RbS (space group Cmce) by HSE06 => calculated least direct gap 3.16 eV
CdI2-type VCl2 (space group P-3m1) by HSE06 => volume 25.2 Å³/atom
α-WO3 (space group P4/ncc) by HSE06 => calculated least direct gap 2.40 eV [experiment: WO3 (P21/c): smallest direct gap 3.5 eV (direct optical gap, photoelectrochemical)]
Sr3SnTeS7 (space group R3c) by r²SCANh => formation energy -1.32 eV/atom
K2MgSc2S5 (space group R3m) by r²SCAN+rVV10 => volume 21.9 Å³/atom
BiInSe3 (space group R3m) by r²SCAN+rVV10 => density 6.85 g/cm³, energy above competing phases 4 meV/atom, cohesive energy 3.21 eV/atom
NiGaF6 (space group P-1), element: Ni by PBEsol+U+V (U and V by linear response) => largest moment of an atom by PBEsol+U+V 0.98 μB
Rb3LaF6 (space group P-3m1) by r2SCAN => formation energy -3.52 eV/atom